DFT results

Q: What does rev-vdW-DF2 give for the band of the Ir-C stretch of CH2 bonded to C and Ir (one mode per cell) at the reacting site after the step Ru(EtCp)2 → C14H17Ru* + H* (Ru(EtCp)2 dissociates at a C-H bond of an ethyl's CH3) on p(2×2)-O on Ir(111) at a quarter monolayer in fcc hollows (lateral cell size 1.0 nm²) (remark: such values missed their lab check in r2SCAN+rVV10; the product may have lower forms)?
A: The harmonic frequency ω is 529 cm^-1.

Q: What does HSE06-D3(BJ) give for the band of the bend of CH bonded to two C and Ru (the 4th highest in wavenumber of 4 such; 5 modes per cell) at the reacting site after the step N-H* + RuCp2 → N-Ru(C5H5)* + CpH on β-Si3N4(0001) functionalized with NH2 at 6.0/nm² and NH at 6.0/nm² (lateral cell size 1.5 nm²) (remark: such values missed their lab check in r2SCAN+rVV10; the product may have lower forms)?
A: The harmonic vibrational frequency (intensity-weighted average) is 873 cm^-1.

Q: What does r2SCAN give for substitutional Ge complexed with a C interstitial in cubic diamond (carbon) (charge +1, C1 but nearly Cs symmetry, further mode above the host's phonon bands: the 2nd highest of 2, largest on a C with 3 C and 1 Ge as neighbours)?
A: The harmonic frequency ω is 1382 cm^-1.

Q: What does PBEsol give for the band of the skeletal bend at Si bonded to three C and three Ru (mixed with the symmetric Ru-Si stretch of Si bonded to three C and three Ru; Ru-C stretch of CH3 bonded to Ru and Si; one mode per cell) at the reacting site before the step SiMe3* → SiMe2* + Me* (earlier: SiMe3(NMe2) dissociates at its bond to NMe2) on adsorbate-free Ru(0001) (lateral cell size 1.0 nm²) (remark: such values missed their lab check in r2SCAN+rVV10)?
A: The harmonic frequency ω is 333 cm^-1.

Q: What does PBEsol give for the band of the Al-O stretch of OH bonded to two Al (mixed with the bend of OH bonded to two Al; 3 modes per cell) at the reacting site after the step O-H* + O-MoF5* → (O)2MoF4* + HF (earlier: MoF6 binds at O-H and loses F as HF) on hydroxylated α-Al2O3(0001), with 15.3 bridging OH per nm² (1.4 nm² cell) (remark: such values missed their lab check in r2SCAN+rVV10; the product may have lower forms; less sure, as it couples to atoms that were held)?
A: The harmonic vibrational frequency (intensity-weighted average) is 689 cm^-1.

Q: What does PBEsol at r2SCAN's lattice give for In-site Al complexed with O-site N in bixbyite indium(III) oxide [Ia-3] (charge +2, C1 symmetry, local vibrational mode: the 2nd highest of 3 found about its light atoms, shared by the defect's Al and N) (remark: its lab check passed, but had no case like this)?
A: The harmonic frequency ω is 664 cm^-1.

Q: What does r2SCAN+rVV10 give for a loss peak (mostly the antisymmetric C-H stretch of CH3 bonded to O) in the infrared difference spectrum (after less before, reacting groups only, field normal to the surface, 20 cm-1 line width) of the step O-Hf(OMe)3* + H2O → O-Hf(OH)(OMe)2* + MeOH (earlier: Hf(OMe)4 monomer binds at O-H and loses OMe as MeOH) on low-cristobalite SiO2(101) (single-silanol coverage: 4.9 nm⁻²) (lateral cell size 1.6 nm²) (remark: such values missed their lab check in r2SCAN+rVV10; the product may have lower forms)?
A: The harmonic frequency ω is 3071 cm^-1.

Task: estimate the r2SCAN result for P on Si's site next to interstitial H in 3C-SiC [F-43m] (3C polytype, charge 0, C3v symmetry, local vibrational mode: the 2nd highest of 4 found about its light atoms) (remark: the defect has a further local mode, which wasn't calculated).
Answer: harmonic frequency ω 1387 cm^-1 and harmonic wavenumber with deuterium substituted for the hydrogen atom of the defect 1041 cm^-1

Q: What does PBEsol at r2SCAN's lattice give for O-site N complexed with Y-site Si in cubic yttria (charge +2, C1 symmetry, local vibrational mode: the 2nd highest of 5) (remark: its lab check passed, but had no case like this)?
A: The harmonic frequency ω is 785 cm^-1.

Task: estimate the r2SCAN+rVV10 result for the band of the bend of CH bonded to two C and W (mixed with the C-C stretch of CH bonded to two C and W; the highest in wavenumber of 7 such; 3 modes per cell) at the reacting site after the step aniline → NHPh* + H* (aniline dissociates at a bond to H) on adsorbate-free W(110) (lateral cell size 1.1 nm²) (remark: such values missed their lab check in r2SCAN+rVV10; the product may have lower forms).
Answer: harmonic vibrational frequency (intensity-weighted average) 1342 cm^-1 and harmonic vibrational frequency upon H-to-D isotopic substitution 1234 cm^-1

Task: estimate the HSE06 at r2SCAN's lattice result for Ga-site Be complexed with the As vacancy in zinc blende gallium(III) arsenide (charge 0, Cs symmetry, local vibrational mode: the highest of 3).
Answer: vibrational wavenumber in the harmonic approximation using a cell with 64 sites and a single k point 575 cm^-1

Task: estimate the r2SCAN+rVV10 result for a loss peak (mostly the antisymmetric deformation of CH3 bonded to C) in the infrared difference spectrum (after less before, reacting groups only, field normal to the surface, 20 cm-1 line width) of the step O-H* + O-ZnEt* → (O)2Zn* + C2H6 (earlier: ZnEt2 binds at O-H and loses Et as C2H6) on amorphous InGaZnO4 surface carrying 6.9 × 10¹⁴ OH/cm² (lateral cell size 1.2 nm²) (remark: such values missed their lab check in r2SCAN+rVV10; one small patch, and a learned potential made the glass; the product may have lower forms).
Answer: harmonic frequency ω 1485 cm^-1

Q: What does r2SCAN give for a F interstitial complexed with an O interstitial in zinc blende Si0.5Ge0.5 [F-43m] (an ordered alloy, charge +1, Cs symmetry, local vibrational mode: the highest of 5, mainly a stretch of Si-O)?
A: The harmonic frequency ω is 973 cm^-1, the vibrational wavenumber in the harmonic approximation using a cell with 64 sites and a single k point is 969 cm^-1, the harmonic frequency ω with the defect oxygen atom labeled as ¹⁸O instead of ¹⁶O is 934 cm^-1 and the harmonic vibrational frequency with silicon-30 substituted for silicon-28 at a site 1.61 Å from the defect's oxygen atom is 964 cm^-1.

Task: estimate the HSE06 at r2SCAN's lattice result for interstitial O in MgO [Fm-3m] (charge +1, C2h symmetry, local vibrational mode: the only one, mainly a stretch of O-O) (remark: its lab check passed, but had no case like this).
Answer: harmonic frequency ω 1290 cm^-1

Q: What does HSE06 at r2SCAN's lattice give for a vacancy of La next to interstitial H in hexagonal La2O3 [P-3m1] (charge -2, C1 but nearly Cs symmetry, local vibrational mode: the highest of 3, mainly a stretch of O-H)?
A: The harmonic frequency ω is 3795 cm^-1.

Task: estimate the RPBE result for a F interstitial complexed with an O interstitial in germanium-I (at the measured lattice, charge +1, Cs symmetry, local vibrational mode: the highest of 4, an asymmetric Ge-O-Ge stretch).
Answer: vibrational wavenumber in the harmonic approximation using a cell with 64 sites and a single k point 681 cm^-1

Q: What does RPBE at r2SCAN's lattice give for Si-site Al complexed with the O vacancy in zircon-type hafnium orthosilicate (charge 0, Cs symmetry, local vibrational mode: the 2nd highest of 2, mainly a stretch of O-Al, in a phonon gap) (remark: its lab check passed, but had no case like this)?
A: The harmonic frequency ω is 812 cm^-1.

Q: What does RPBE at r2SCAN's lattice give for Ti-site Al complexed with a H interstitial in tetragonal STO [I4/mcm] (charge 0, C1 but nearly Cs symmetry, local vibrational mode: the 3rd highest of 3, a bend or wag of H across its bond to O) (remark: the perfect host has unstable modes in r2SCAN; may lie within the host's longitudinal optical band)?
A: The harmonic frequency ω is 870 cm^-1.

Task: estimate the PBEsol result for the band of the bend of CH bonded to two C and Hf (the 6th highest in wavenumber of 6 such; 2 modes per cell) at the reacting site after the step Si-H* + Hf(MeCp)2Me(OMe) → Si-Hf(MeCp)2(OMe)* + CH4 on Si(100)-(2×1)-H phase with all dimers doubly occupied as H–Si–Si–H (lateral cell size 1.2 nm²) (remark: the product may have lower forms).
Answer: harmonic vibrational frequency (intensity-weighted average) 773 cm^-1

Task: estimate the r2SCAN+rVV10 result for the band of the O-H stretch of weakly hydrogen-bonded OH bonded to Al and Hf (one mode per cell) at the reacting site after the step O-H* + AlEt3 → O-AlEt2* + C2H6 on hydroxylated m-HfO2(-111) surface (OH coverage: 2.3 nm⁻² terminal, 2.3 nm⁻² bridging) (lateral cell size 1.3 nm²) (remark: such values missed their lab check in r2SCAN+rVV10; the product may have lower forms).
Answer: harmonic frequency ω 3714 cm^-1 and harmonic vibrational frequency upon H-to-D isotopic substitution 2702 cm^-1

Q: What does r2SCAN give for O-site N complexed with Hf-site W in ordered Hf0.5Zr0.5O2 [Pc] (polar orthorhombic phase, Hf and Zr in alternate (001) planes, charge +3, at a 3-fold site of O, C1 symmetry, local vibrational mode: the 2nd highest of 2) (remark: its lab check passed, but had no case like this; the structure may be metastable in r2SCAN; may lie within the host's longitudinal optical band)?
A: The harmonic frequency ω is 830 cm^-1, the harmonic vibrational frequency with the defect's ¹⁴N replaced by ¹⁵N is 816 cm^-1 and the ¹⁸O-labelled mode wavenumber in the harmonic approximation (label replacing one ¹⁶O at 1.46 Å from the N of the defect) is 808 cm^-1.

Q: What does PBEsol give for the band of the skeletal bend at N bonded to two C and two Mo (mixed with the rock of CH3 bonded to N; symmetric Mo-N stretch of N bonded to two C and two Mo; one mode per cell) at the reacting site before the step NMe2* → MeN=CH2* + H* (earlier: NMe2 is adsorbed alone) on bare Mo(110) (1.1 nm² cell) (remark: such values missed their lab check in r2SCAN+rVV10)?
A: The harmonic frequency ω is 497 cm^-1.

Task: estimate the HSE06 at r2SCAN's lattice result for N-site P complexed with a F interstitial in wurtzite gallium(III) nitride (charge +1, Cs symmetry, local vibrational mode: the 2nd highest of 4, mainly a stretch of Ga-P, in a phonon gap) (remark: its lab check passed, but had no case like this).
Answer: harmonic frequency ω 488 cm^-1

Task: estimate the PBEsol at r2SCAN's lattice result for Zr-site Hf complexed with Zr-site Si in monoclinic zirconium dioxide [P2_1/c] (charge 0, C1 symmetry, local vibrational mode: the 2nd highest of 3) (remark: its lab check passed, but had no case like this; the structure may be metastable in r2SCAN; may lie within the host's longitudinal optical band).
Answer: harmonic frequency ω 823 cm^-1